Computed values

| compound | space group | functional | result |
|---|---|---|---|
| Y2PdZnO6 | R-3 | MACE-MPA-0 (machine-learned potential) | lowest optical phonon at the zone centre (negative if imaginary) 126.4 cm⁻¹ |
| GeSi5 | C222 | PBEsol0 | computed smallest direct gap 1.712 eV |
| Pb2CdHgSe4 | P3m1 | DFT (r2SCAN) | formation energy -0.47 eV/atom |
| In2Tl2Al3Bi7 | R3m | SevenNet-0 (machine-learned potential) | formation energy 0.10 eV/atom |